{"compound": "cubic ordered Ga0.75Al0.25P", "space_group": "P-43m", "system": "F(i) defect, an ordered alloy, with the pure elements as reservoirs", "method": "r2SCAN with HSE06 band edges", "remark": "a lower state may be missing; not checked against measurements", "formation energy with Fermi level in mid gap [eV]": -2.41, "most stable charge with Fermi level in mid gap [e]": -1}
{"compound": "Mo-O bond breaking by H3PO4(aq) in MoO3 modeled as a MoO2(OH)-OMoO2OH cluster", "system": "2 further explicit waters, etchant at 1 mol/L, a path on which the metal first binds the new group", "method": "ωB97M-V/C-PCM//B3LYP-D4", "remark": "this method missed its lab check; includes the metal's uptake of water; the metal may hold too few waters; forms with a further bridge, which can be much lower, were left out", "Gibbs energy of the product complex relative to the separated reactants (25 °C) [kJ/mol]": -24.3}